Formula	Space group	Functional	Remark	Excess enthalpy over a mechanical mixture of Im-3m Ti<sub>3</sub>Cr<sub>5</sub> and Im-3m Ti<sub>3</sub>Mn<sub>5</sub> [meV atom⁻¹]
Ti3MnCr4	Im-3m	optB88-vdW	doubtful: it includes the strain energy of another functional's geometry	36.40